Simulation summary

crystal; case; method; remark; reaction enthalpy at 298 K [eV]
reaction Cu(hfac)2(g) + 16/3 NH3(g) → Cu(s) + 3 C2H2(g) + 4 CO(g) + 8/3 N2(g) + 12 HF(g); hfac: hexafluoroacetylacetonate; ωB97M(2) with measured sublimation enthalpies; the same calculation in ωB97M-V missed its lab check; 4.15
WF6/CH3CH(CH3)OH process for W, WF6(g) + 3 CH3CH(CH3)OH(g) → W(s) + 3 CH3C(CH3)O(g) + 6 HF(g); -; ωB97M(2) with measured sublimation enthalpies; the same calculation in ωB97M-V missed its lab check; 4.04
reaction Co(EtCp)2(g) + 28 H2O(g) → Co(s) + 14 CO2(g) + 37 H2(g); -; ωB97M(2) with measured sublimation enthalpies; the same calculation in ωB97M-V missed its lab check; 12.34
the reaction Ni(CH2CHCH2)Cp(g) → Ni(s) + CpH(g) + 1/3 CH3CHCH2(g) + C2H2(g); -; ωB97M(2) with measured sublimation enthalpies; the same calculation in ωB97M-V missed its lab check; 2.75
molybdenum growth reaction MoCl5(gas) + 5/4 SiH4(gas) → Mo(solid) + 5/4 SiCl4(gas) + 5/2 H2(gas); -; CCSD(T) with measured sublimation enthalpies; -; -4.94
the reaction Sc(Me-amd)Cp2(g) + 2 SiHCl3(g) → ScSi(s) + SiCl4(g) + 5/2 CpH(g) + 1/4 C2H2(g) + HCN(g) + 5/4 H2(g) + 1/2 N2(g) + 2 HCl(g); Me-amd: N,N'-dimethylacetamidinate; ωB97M-V with measured sublimation enthalpies and rev-vdW-DF2's formation energy of the solid; this method missed its lab check; 6.78
reaction Co(iPr-amd)2(g) + 2 SiH4(g) → CoSi2(s) + 2 CH3CH(CH3)NCCH2(g) + 2 CH3CN(g) + C2H4(g) + 7 H2(g); iPr-amd: N,N'-diisopropylacetamidinate; ωB97M-V with measured sublimation enthalpies and rev-vdW-DF2's formation energy of the solid; this method missed its lab check; 4.26
reaction Mo(PF3)6(g) + 8/3 SiH3Cl(g) → MoSi2(s) + 2/3 SiCl4(g) + 6 PF3(g) + 4 H2(g); -; ωB97M(2) with measured sublimation enthalpies and rev-vdW-DF2's formation energy of the solid; the same calculation in ωB97M-V missed its lab check; 1.11
reaction TiCpCl3(g) + 7/2 SiH3CH3(g) → TiSi2(s) + 17/6 CH3CCH(g) + 3/2 SiCl2(g) + 22/3 H2(g); -; ωB97M(2) with measured sublimation enthalpies and rev-vdW-DF2's formation energy of the solid; the same calculation in ωB97M-V missed its lab check; 8.67
reaction Cu(hfac)(vtms)(g) + [AlI3]2(g) + 2 H2(g) → CuAl(s) + Al(hfac)I2(g) + vtms(g) + 4 HI(g); hfac: hexafluoroacetylacetonate, vtms: vinyltrimethylsilane, SiC5H12; ωB97M-V with measured sublimation enthalpies and rev-vdW-DF2's formation energy of the solid; this method missed its lab check; 2.32
reaction Ir(CH2CHCHCH2)Cp(g) + CH3OH(g) → Ir(s) + 9/2 C2H2(g) + CO(g) + 3 H2(g); -; CCSD(T) with measured sublimation enthalpies; -; 9.06
reaction Ru(dmpd)2(g) + 1/2 CH3OH(g) → Ru(s) + 2 Hdmpd(g) + 1/2 CO(g); Hdmpd: 2,4-dimethyl-1,3-pentadiene, dmpd: 2,4-dimethylpentadienyl; ωB97M-V with measured sublimation enthalpies; this method missed its lab check; -1.00
reaction Ni(tmeda)Cl2(g) + 3/2 [Al(N(CH3)2)3]2(g) → NiAl(s) + 2 Al(N(CH3)2)2Cl(g) + tmeda(g) + 5 CH3NCH2(g) + 5/2 H2(g); tmeda: tetramethylethylenediamine; ωB97M-V with measured sublimation enthalpies and rev-vdW-DF2's formation energy of the solid; this method missed its lab check; 7.76
reaction 7 AlH3(N(CH3)3)(g) + 4 Ti(CH3)Cl3(g) → Al3Ti(s) + 3 TiCl4(g) + 4 AlH2(CH3)(g) + 7 N(CH3)3(g) + 13/2 H2(g); -; ωB97M(2) with measured sublimation enthalpies and rev-vdW-DF2's formation energy of the solid; the same calculation in ωB97M-V missed its lab check; 2.49
reaction TiCpCl3(g) + 3 Al(C2H5)3(g) → TiAl(s) + AlCp(g) + AlCl3(g) + 9 C2H4(g) + 9/2 H2(g); -; ωB97M-V with measured sublimation enthalpies and rev-vdW-DF2's formation energy of the solid; this method missed its lab check; 8.14
reaction 5 TiCl4(g) + 16 Si2Cl6(g) → Ti5Si3(s) + 29 SiCl4(g); -; ωB97M(2) with measured sublimation enthalpies and rev-vdW-DF2's formation energy of the solid; the same calculation in ωB97M-V missed its lab check; -4.08
Mo(CO)6/SiH3CH3 process 5 Mo(CO)6 (gas) + 3 SiH3CH3 (gas) -> Mo5Si3 (solid) + 30 CO (gas) + 3 H2 (gas) + 3 CH4 (gas); -; CCSD(T) with measured sublimation enthalpies and rev-vdW-DF2's formation energy of the solid; -; 8.38
the reaction 3 Al(CH3CH(CH2)CH3)3(g) + 1/2 [Cu(Me-amd)]2(g) → CuAl2(s) + Al(CH3CH(CH2)CH3)2(Me-amd)(g) + 7 CH3C(CH2)CH3(g) + 7/2 H2(g); Me-amd: N,N'-dimethylacetamidinate; CCSD(T) with measured sublimation enthalpies and rev-vdW-DF2's formation energy of the solid; -; 2.27
reaction Al(CH3CH(CH2)CH3)3(g) + Ru(C6H6)(chd)(g) → RuAl(s) + 2 C6H6(g) + 3 CH3C(CH2)CH3(g) + 5/2 H2(g); chd: 1,3-cyclohexadiene; ωB97M(2) with measured sublimation enthalpies and rev-vdW-DF2's formation energy of the solid; the same calculation in ωB97M-V missed its lab check; 0.33
reaction 5 AlH3(N(CH3)3)(g) + 2 NiCp(NO)(g) → Ni2Al3(s) + 2 AlCp(g) + 5 N(CH3)3(g) + 5/2 H2(g) + 2 NH3(g) + 2 H2O(g); -; ωB97M-V with measured sublimation enthalpies and rev-vdW-DF2's formation energy of the solid; this method missed its lab check; -10.31
reaction Ru(acac)2(CO)2(g) + 4 Al(CH3)2Cl(g) + 2 H2(g) → RuAl2(s) + 2 Al(CH3)Cl2(g) + CH3CCC(CH3)O(g) + CH3CHO(g) + CH3CCH(g) + 2 CO(g) + 6 CH3(g) + 2 H2O(g); acac: acetylacetonate; ωB97M-V with measured sublimation enthalpies and rev-vdW-DF2's formation energy of the solid; this method missed its lab check; 13.29
reaction 11/3 Al(CH3CH(CH2)CH3)3(g) + 1/2 [NiCl2]2(g) → NiAl3(s) + 2/3 AlCl3(g) + 11 CH3C(CH2)CH3(g) + 11/2 H2(g); -; ωB97M(2) with measured sublimation enthalpies and rev-vdW-DF2's formation energy of the solid; the same calculation in ωB97M-V missed its lab check; 3.43
reaction Rh(CH2CHCH2)3(g) + 9/4 chd(g) → Rh(s) + 15/4 C6H6(g) + 21/4 H2(g); chd: 1,3-cyclohexadiene; ωB97M-V with measured sublimation enthalpies; this method missed its lab check; -2.26
reaction Ti(C6H6)2(g) + SiH3CH3(g) → TiSi(s) + 19/9 C6H6(g) + 2 H2(g) + 1/3 CH4(g); -; ωB97M-V with measured sublimation enthalpies and rev-vdW-DF2's formation energy of the solid; this method missed its lab check; -2.06